{"compound": "heideite (FeTi2S4)", "method": "r2SCAN meta-GGA", "principal plasma energy ratio ħω_p,mid/ħω_p,max": 0.91, "α_sol (flat surface) [%]": 61, "luminous transmittance in daylight (200 nm film) [%]": 0.00, "LSPR quality factor −ε′/ε″ (λ = 555 nm)": 0.00, "reflectivity at 555 nm [%]": 29, "reflectance contrast between polarisations at 555 nm [points]": 6}
{"compound": "Al13 Pd2", "space_group": "P-1", "method": "r2SCAN meta-GGA", "principal plasma energy ratio ħω_p,mid/ħω_p,max": 0.89, "α_sol (flat surface) [%]": 18, "luminous transmittance in daylight (10 nm film) [%]": 11, "LSPR quality factor −ε′/ε″ (λ = 633 nm)": 0.98, "reflectivity at 633 nm [%]": 79, "reflectance contrast between polarisations at 633 nm [points]": 7}
{"compound": "FeRh4Ga3", "space_group": "P4/mmm", "method": "r2SCAN meta-GGA", "principal plasma energy ratio ħω_p,mid/ħω_p,max": 1, "α_sol (flat surface) [%]": 46, "luminous transmittance in daylight (200 nm film) [%]": 0.00, "LSPR quality factor −ε′/ε″ (λ = 555 nm)": 0.00, "reflectivity at 555 nm [%]": 50, "reflectance contrast between polarisations at 555 nm [points]": 4}
{"compound": "Mg1 Pt7", "space_group": "Fm-3m", "method": "r2SCAN meta-GGA", "principal plasma energy ratio ħω_p,mid/ħω_p,max": 1, "α_sol (flat surface) [%]": 21, "luminous transmittance in daylight (10 nm film) [%]": 25, "LSPR quality factor −ε′/ε″ (λ = 532 nm)": 1.13, "reflectivity at 532 nm [%]": 73, "reflectance contrast between polarisations at 532 nm [points]": 0}
{"compound": "Ge10 Lu11", "space_group": "I4/mmm", "method": "r2SCAN meta-GGA", "principal plasma energy ratio ħω_p,mid/ħω_p,max": 1, "α_sol (flat surface) [%]": 49, "luminous transmittance in daylight (10 nm film) [%]": 23, "LSPR quality factor −ε′/ε″ (λ = 633 nm)": 0.00, "reflectivity at 633 nm [%]": 50, "reflectance contrast between polarisations at 633 nm [points]": 4}
{"compound": "Fe3 Si1 V2", "space_group": "I4_1/amd", "method": "r2SCAN meta-GGA", "principal plasma energy ratio ħω_p,mid/ħω_p,max": 1, "α_sol (flat surface) [%]": 41, "luminous transmittance in daylight (200 nm film) [%]": 0.00, "LSPR quality factor −ε′/ε″ (λ = 555 nm)": 0.00, "reflectivity at 555 nm [%]": 55, "reflectance contrast between polarisations at 555 nm [points]": 0}
{"compound": "CoAl6", "space_group": "Cmcm", "method": "r2SCAN meta-GGA", "principal plasma energy ratio ħω_p,mid/ħω_p,max": 0.86, "α_sol (flat surface) [%]": 30, "luminous transmittance in daylight (10 nm film) [%]": 12, "LSPR quality factor −ε′/ε″ (λ = 633 nm)": 0.37, "reflectivity at 633 nm [%]": 71, "reflectance contrast between polarisations at 633 nm [points]": 5}
{"compound": "A15 niobium-tin", "method": "r2SCAN meta-GGA", "principal plasma energy ratio ħω_p,mid/ħω_p,max": 1, "α_sol (flat surface) [%]": 40, "luminous transmittance in daylight (10 nm film) [%]": 19, "LSPR quality factor −ε′/ε″ (λ = 633 nm)": 0.00, "reflectivity at 633 nm [%]": 58, "reflectance contrast between polarisations at 633 nm [points]": 0}